Calculated properties

HoPO4 in I4_1/amd, tetragonal by r2SCAN+SOC → largest atomic spin magnetic moment 3.826 Bohr magnetons, maximum absolute local orbital moment 2.802 Bohr magnetons